{"compound": "wurtzite GaN", "space_group": "No. 186", "system": "pair made of gallium-site manganese and the gallium vacancy, charge +1, spin 2, about C1 symmetry, nucleus: Ga with 4 N at 1.93 to 1.97 Å, 6.1 Å from the atom with the most spin", "method": "PBEsol on HSE06 geometries", "remark": "a state with opposed spins is lower; the ground state is unsure; the isotropic part lacks core polarization", "isotropic hf interaction constant a of ⁶⁹Ga [MHz]": -18.9, "Ga-69 dipolar hyperfine constant A_dip (A∥ = A_iso + 2A_dip) [MHz]": 0.36}